Calculated properties

[HSE06+BSE] monoclinic ordered Ga0.5Al0.5N [C2/m], in the ScAlN2 lattice: refractive index at 589 nm including excitonic effects = 2.508
[G0W0+BSE] cubic aluminium nitride [F-43m], under uniaxial strain of +1.5% in the [111] direction, other dimensions fixed: refractive index at 589 nm including excitonic effects = 2.206 [measured: unstrained AlN (P63mc): refractive index 2.15 (infrared)]